DFT results

With hybrid DFT (HSE06), we obtain for Y on Hf's site next to Zr on Hf's site in HfO2 [Pca21] (remark: the host may rearrange around Y_Hf(+1)) a binding energy (positive if bound) for Fermi level at the host's own trapped hole's level of 0.02 eV.